crystal & symmetry & case & functional & remark & result \\
\hline
Ag occupying a single Si vacancy 3.1 Å below the δ-Ni$_2$Si(100) surface with Ni termination & - & axes b < a < c & r²SCAN+rVV10 on rescaled rev-vdW-DF2 geometries & the same calculation in rev-vdW-DF2 missed its lab check on pure metals & segregation energy (from the like site 3.5 Å deep, negative if this site is favored) 0.09 eV \\
Pt & No. 225 & lithium on a platinum site at a coherent twin boundary (CTB) on (111) & DFT (r2SCAN) & not checked against measurements & segregation energy (on the site nearest the fault plane, negative if bound) 0.055 eV; segregation energy (on the lowest site near the fault, negative if bound) -0.030 eV \\
Os & No. 194 & substitutional Mg solute on the Os site at the (0001) deformation fault (I2) & PBEsol on r²SCAN geometries & not checked against measurements; the reference site may not be converged & segregation energy (on the site nearest the fault plane, negative if bound) -0.633 eV \\
W & No. 229 & V replacing W at the coherent twin interface with (112) twin plane & DFT (r2SCAN) & not checked against measurements & segregation energy (on the site nearest the fault plane, negative if bound) 0.166 eV; segregation energy (on the lowest site near the fault, negative if bound) 0.077 eV \\